DFT results

Q: What does r2SCAN+rVV10 give for the band of the bend of OH bonded to Si (mixed with the umbrella of CH3 bonded to Si; the highest in wavenumber of 3 such; one mode per cell) at the reacting site after the step O-H* + SiMe2(NMe2)2 → O-SiMe2(NMe2)* + HNMe2 on hydroxylated α-cristobalite SiO2(101) (single silanols, 4.9 OH/nm²) (simulation cell of 1.6 nm²) (remark: such values missed their lab check in r2SCAN+rVV10; the product may have lower forms)?
A: The harmonic vibrational frequency is 1279 cm⁻¹.

Q: What does rev-vdW-DF2 give for the band of the Si-Si stretch of SiH2 bonded to two Si (mixed with the Si-Si stretch of SiH3 bonded to Si; motion of the slab's own bonds; one mode per cell) at the reacting site after the step Si2H6(g) → Si2H5* + H* (at the two atoms of one dimer (bare Si and bare Si)) on otherwise H-covered Si(001)-2×1 (2.4 nm² cell) (remark: the product may have lower forms)?
A: The harmonic vibrational frequency is 457 cm⁻¹.